DFT results

LaPd4Sn2 (P42/mnm), (001) surface, 8.5 Å film by HSE06 => density of states within about 0.2 eV of the Fermi energy 0.529 states/eV per atom
Ti5Sb3 (I4/mcm), (101) slab, 9.6 Å film by r2SCAN => density of states within about 0.2 eV of the Fermi energy 0.902 states/eV per atom
CuRh3 (C2/m) by r2SCAN => length of lattice vector a 5.301 Å, cell length b 5.301 Å, cell parameter along the c axis 8.015 Å
Ni3CuAl3 (R3m), (11-20) surface, 4.0 Å film by PBEsol => average nearest-neighbor distance 2.404 Å, vertical distance between the film's topmost and bottommost nuclei 3.015 Å, closest atom–atom distance 2.215 Å
SnGaBa2As (P21/m), (100) slab, 22.6 Å film by r2SCAN (remark: doubtful: the gap is so narrow that the bands may be crossed or inverted) => calculated Eg (direct) 0.364 eV
Pd9ZrHf2 (P4/mmm), neutral H in an interstitial position, 24-atom cell by PBEsol (remark: doubtful: the average over energy may be far from the value at the Fermi level itself, and can even change the other way) => density of states within about 0.4 eV of the Fermi energy 0.315 states/eV per atom
InAl9Ga2P6Sb6 (P1), middle pair by HISS (remark: doubtful: it includes the strain energy of another functional's geometry) => pair interaction energy E_int (negative values indicate attraction) 0.101 eV
TaW3Se6Te2 (P-6m2) by r2SCAN => density of states within about 0.4 eV of the Fermi energy 0.212 states/eV per atom
NbTeI3 (P2/c) by LDA => calculated Eg (direct) 0.413 eV
InRh3Mg2 (P4/mmm), (110) slab, 6.6 Å film by rev-vdW-DF2 => density of states within about 0.2 eV of the Fermi energy 0.922 states/eV per atom
cubic GaN by BEEF-vdW => calculated maximum gap around the Fermi energy 1.571 eV, calculated energy separation between the highest filled and lowest empty states 1.571 eV [measured: band gap = 3.3 eV (zincblende, 0 K, direct)]
V4MgS8 (F-43m), P on the S site (4-fold site), 1 in 32 by r2SCAN => substitution energy E_sub 2.34 eV